Simulation summary

r2SCAN+rVV10 predicts that a free-standing Hf0.5Zr0.5O2 slab (parent phase: tetragonal P42/nmc, orientation: (110), cation layers: 6) (indexing basis (a, b, c) = (3.6, 3.6, 5.2) Å, interleaved Hf and Zr planes, ε∥ = -1.5% (biaxial), both faces bare) (remark: not checked against measurements; it may have no barrier to the lower form; only metastable; the k-mesh can miss a band edge) has an electron affinity (EA) based on the bulk conduction band edge, averaged over the top and bottom surfaces of 3.52 eV.
r2SCAN+rVV10 predicts that an unsupported 8-cation-layer HfO2 (110) slab cleaved from the monoclinic P21/c phase (bare surfaces) (remark: not checked against measurements; the k-mesh can miss a band edge) has an electron affinity (EA) based on the bulk conduction band edge, averaged over the top and bottom surfaces of 1.63 eV.
r2SCAN+rVV10 predicts that an unsupported 6-cation-layer ZrO2 (-111) slab cleaved from the monoclinic P21/c phase (bare surfaces) (remark: not checked against measurements; the k-mesh can miss a band edge) has an electron affinity (EA) based on the bulk conduction band edge, averaged over the top and bottom surfaces of 3.02 eV.